bare, distorted (100) surface of cubic TaN, surface Ta atom (bonded to 5 N, and to C of the adsorbate; 0.6 Å below the adsorbate-free surface's top heavy atom; one of 2 alike) beside reacted CF (split into C (on N and Ta) and F (on Ta)), at a coverage of 0.65/nm² by PBEsol ΔSCF on r2SCAN+rVV10 geometries (remark: its lab check passed, but had no case like this; the thin slab distorts; the surface is metastable, as it has a lower form; the slab is probably too thin, so it may be 0.4 eV off; other products may be lower) -> Ta 4f7/2 BE shift from the substrate signal -0.10 eV
amorphous Ta2O5 surface with OH at an areal density of 4.7 nm⁻², surface Ta atom (bonded to 5 O, and to Br of the adsorbate; 1.9 Å below the adsorbate-free surface's top heavy atom) beside reacted HBr (split into Br (on Ta) and H (on O)), at a coverage of 0.79/nm² by r2SCAN ΔSCF on r2SCAN+rVV10 geometries (remark: its lab check passed, but had no case like this; one small patch, and a learned potential made the glass; the surface is metastable, as it has a lower form; other products may be lower; less sure for a transition metal in a compound) -> Ta 4f7/2 BE shift from the substrate signal -0.01 eV, Ta 4f7/2 BE shift from the substrate line (initial-state part only) -0.08 eV, core-hole screening contribution to the Ta 4f7/2 BE shift relative to the substrate signal 0.07 eV